Computed values

| formula | symmetry | method | result |
|---|---|---|---|
| Cd4ZnTe5 | R3m | rVV10 | me* 0.04 m_e |
| LiAlF4 | Cmmm | TASK | calculated energy band gap 11.56 eV |